First-principles data

Within transition-state theory on r2SCAN+rVV10, the reaction CHO2* + H2 → HCOOH + H* at a full inhibitor layer of HCOOH (bound by HCOOH + OH* → CHO2* + H2O; 4.1 per nm²) on a-SiO2 slab with 4.1 surface OH per nm² (lateral cell area 1.45 nm², under 10 Pa of gas) (remark: this method missed its lab check on layers' densities and losses; one patch of a glass that a learned potential made; the loss may only thin the layer; the slab has a lower form) is found to have a log10 of the net turnover frequency in s⁻¹ at 150 °C, neglecting competing reactions of -11.0, a log10 of the net turnover frequency in s⁻¹ at 250 °C, neglecting competing reactions of -8.6, a log10 of the net turnover frequency in s⁻¹ at 350 °C, neglecting competing reactions of -6.9 and a log10 of the net turnover frequency in s⁻¹ at 450 °C, neglecting competing reactions of -5.8.
The reaction O-H* + Mo(NtBu)2(NMe2)2 → O-Mo(NtBu)2(NMe2)* + HNMe2 (Mo(NtBu)2(NMe2)2 = bis(tert-butylimido)bis(dimethylamido)molybdenum) at a full inhibitor layer of ethanol (bound by EtOH + OH* → C2H5O* + H2O; 5.4 per nm²), less one molecule per cell, on a-Al2O3 slab with 7.2 surface OH per nm² (lateral cell area 1.11 nm², under 10 Pa of gas) was studied in transition-state theory on rev-vdW-DF2//r2SCAN+rVV10 (remark: not checked against measurements; crowded by its periodic images; from a constrained structure, not a true saddle; one patch of a glass that a learned potential made; the slab has a lower form; the top may be a constrained point on the way into the layer; with estimated vibrations), where its log10 of the net turnover frequency in s⁻¹ at 150 °C, neglecting competing reactions equals -24.8, its log10 of the net turnover frequency in s⁻¹ at 250 °C, neglecting competing reactions equals -21.6 and its log10 of the net turnover frequency in s⁻¹ at 350 °C, neglecting competing reactions equals -19.4.
The reaction Ru(chd)(CO)3 → RuC9H8O3(NH2)* (in which the surface's Si-N bond parts, with what it took from the surface in brackets; Ru(chd)(CO)3 = tricarbonyl(1,3-cyclohexadiene)ruthenium) at a full inhibitor layer of butanal (bound by butanal → C4H8O*; 0.9 per nm²) on amorphous Si3N4 with 4.3 NH2 and 4.3 NH per nm² (1.16 nm² cell, gas at 10 Pa) was studied in transition-state theory on rev-vdW-DF2//r2SCAN+rVV10 (remark: not checked against measurements; its edge-sharing tetrahedra may be unusually reactive; one patch of a glass that a learned potential made; the product can fall back, so it assumes a further step that takes 1 s; the slab has a lower form; with estimated vibrations), where its log10 of the net turnover frequency in s⁻¹ at 150 °C, neglecting competing reactions equals -18.7, its log10 of the net turnover frequency in s⁻¹ at 250 °C, neglecting competing reactions equals -18.2 and its log10 of the net turnover frequency in s⁻¹ at 350 °C, neglecting competing reactions equals -17.8.
The reaction [C5H7O2]* + Mo(NtBu)2(NMe2)2 → NMe2* + [C5H7O2]Mo(NtBu)2(NMe2)* (Mo(NtBu)2(NMe2)2 = bis(tert-butylimido)bis(dimethylamido)molybdenum) at a full inhibitor layer of acetylacetone (enol) (bound by Hacac → C5H7O2* + ½ H2; 2.7 per nm²) on bare (110) face of tungsten (lateral cell area 1.48 nm², under 10 Pa of gas) was studied in transition-state theory on r2SCAN+rVV10 (remark: not checked against measurements; a higher saddle may lie on the way; the product can fall back, so it assumes a further step that takes 1 s; with estimated vibrations), where its log10 of the net turnover frequency in s⁻¹ at 150 °C, neglecting competing reactions equals -42.3, its log10 of the net turnover frequency in s⁻¹ at 250 °C, neglecting competing reactions equals -36.1 and its log10 of the net turnover frequency in s⁻¹ at 350 °C, neglecting competing reactions equals -33.4.
The reaction Ru(cymene)(chd) → Ru(cymene)* + chd* (Ru(cymene)(chd) = (1,3-cyclohexadiene)(p-cymene)ruthenium) at a full inhibitor layer of acetic acid (bound by AcOH → C2H3O2* + ½ H2; 7.6 per nm²) on bare (0001) face of ruthenium (lateral cell area 1.57 nm², under 10 Pa of gas) was studied in transition-state theory on rev-vdW-DF2//r2SCAN+rVV10 (remark: not checked against measurements; a surface atom is drawn up, over an unknown barrier; from a constrained structure, not a true saddle; the final products' energy is unknown; the inhibitors move aside, over an unknown barrier; with estimated vibrations), where its log10 of the net turnover frequency in s⁻¹ at 150 °C, neglecting competing reactions equals -80.1, its log10 of the net turnover frequency in s⁻¹ at 250 °C, neglecting competing reactions equals -65.3 and its log10 of the net turnover frequency in s⁻¹ at 350 °C, neglecting competing reactions equals -55.3.